Calculated properties

When a free-standing (111) slab, 0.47 nm thick, of Al<sub>3</sub>Sc [No. 221] (2-layer slab at 300 K, current in the [1-21] direction) is calculated with RPBE on rescaled r2SCAN geometries (remark: not checked against measurements), the ratio to the bulk's conductivity (at the same constant relaxation time) is 0.662.